gaseous W(CO)4(NMe3)⁻ (doublet, anion of: tetracarbonyl(trimethylamine)tungsten) was studied in ωB97X-D3(BJ), where its minimum center–ligand bond length r(W–C) equals 1.932 Å, its longest W–C distance from the central atom to a ligand equals 2.024 Å, its internuclear separation R(W–N) equals 2.385 Å, its minimum bond angle θ(C–W–C) equals 88 °, its largest carbon–tungsten–carbon bond angle equals 161 ° and its smallest angle between W–C and W–N bonds at the same W atom equals 91 °.
gaseous W(C2Me2)(CO)5⁻ (doublet, in loosely held pieces, anion of: (2-butyne)pentacarbonyltungsten) was studied in ωB97X-D3(BJ), where its shortest W–C distance equals 1.948 Å.